crystal & space group & case & functional & remark & result \\
\hline
monoclinic zirconia & - & Si at the Zr position paired with Ti at the Zr position, charge +1, spin 1/2, about C1 symmetry, nucleus: O with 3 Zr at 2.03 to 2.21 Å, 2.79 Å from the atom with the most spin & HSE06 hybrid DFT & a lower, rearranged state exists & oxygen-17 hyperfine interaction tensor eigenvalue closest to zero -0.15 MHz; principal component of A(¹⁷O) with the second-largest magnitude -0.29 MHz; largest-magnitude principal value of the ¹⁷O hyperfine tensor -12.7 MHz; A_iso^core(¹⁷O) 3.36 MHz \\
CoSi₂(111) without adsorbates, its outer trilayer consisting of one Co plane between two Si planes & - & I atom (bonded to Hf, and to Co and Si of the surface; one of 2 alike) of intact adsorbed HfI4, coverage 0.91 per nm² & RPBE ΔSCF on r2SCAN+rVV10 geometries & not checked against measurements; at best metastable, as a reacted form is lower & BE(I 3d5/2) + Φ(adsorbate-free surface) − BE(I 3d5/2, I bonded to Hf in HfI₄ gas) -1.33 eV \\
product complex of the gas-phase ligand exchange Rh(Me-amd)(CO)2 + GeH4 → RhH(CO)2 + GeH3N(C(CH3)(NCH3))(CH3) & - & singlet; Me-amd: N,N'-dimethylacetamidinate & ωB97X-D3(BJ) & - & Rh–N distance (bond broken in the reaction) 2.11 Å; Mayer bond index of the Rh-N bond that the reaction cleaves 0.33; Ge–H distance (bond broken in the reaction) 3.62 Å; Mayer bond index of the Ge-H bond that the reaction cleaves 0.00; r(Rh–H) for the bond made in the reaction 1.63 Å; MBO of the Rh–H bond that forms in the reaction 0.84 \\
cubic indium oxide & - & C at the O position paired with F at the O position, charge 0, spin 1/2, about C1 symmetry, nucleus: In with 5 O at 2.15 to 2.33 Å and 1 C at 2.21 Å, 2.21 Å from the atom with the most spin & DD-PBE0 on HSE06 geometries & this charge is never the stable one & CQ(¹¹⁵In) -164 MHz; integrated spin magnetization in the atom's Voronoi volume 0.014 electrons \\
CoCp2 adsorbed on bare Pt(111) & - & coverage 0.94 per nm², intact & rev-vdW-DF2 & the same calculation in r2SCAN+rVV10 missed its lab check; partly dissociated, with a bond stretched by over 18% & E_ads (negative for stable adsorption) -2.59 eV \\
amorphous In-Ga-O (In:Ga = 1:1) containing one interstitial N₂ molecule & - & mean over sites beside voids & HISS + transition-state theory with r2SCAN prefactors & a learned potential made the glass; not checked against measurements; a lower hop is often missed; one hop doesn't show how mobile it is & log10(Γ/s⁻¹) for N₂ site-to-site hopping via the lowest barrier, q = 0, T = 100 °C -16.6; log10(Γ/s⁻¹) for N₂ site-to-site hopping via the lowest barrier, q = 0, T = 250 °C -8.2; log10(Γ/s⁻¹) for N₂ site-to-site hopping via the lowest barrier, q = 0, T = 400 °C -3.6 \\
O monovacancy near the interface of HfO₂-capped, Ga-terminated GaAs(001) & - & 3.5 Å into the amorphous HfO2 from interface 2, the lower cation-terminated (001) face of GaAs against HfO2, at a site bonded to 2 Hf, Fermi level at the VBM of GaAs, against O2 molecules & HSE06 hybrid DFT & one site in one model; not checked against measurements & E_f (q = +1) 4.26 eV; E_f (q = 0) 6.29 eV \\
magnesium aluminate spinel & #227 & Er at the Mg position, with the pure elements as reservoirs & HSE06 hybrid DFT & the guest's 4f shell is frozen; not checked against measurements & defect formation energy at mid-gap -0.45 eV; ground-state defect charge for EF − EV = Eg/2 1 e; defect formation energy at the valence band maximum (q = +1) -4.04 eV \\